| Formula | Case | Theory | Remark | Activation energy of permeation (per atom, from He gas) [eV] | Activation energy of diffusion [eV] |
|---|---|---|---|---|---|
| added helium atom in amorphous MoN | in one cell, at the highest saddle of the easiest endless path, with nearby atoms Mo 1.89, N 1.92, N 2.14, N 2.16, Mo 2.19, Mo 2.30, Mo 2.32 Å away, without zero-point energy | r²SCAN | not checked against measurements; an unconverged hop may be higher; the chain of hops may not join up in DFT; for H in metallic glasses such barriers are mostly above the measured ones; a learned potential made the glass | 3.78 | 3.06 |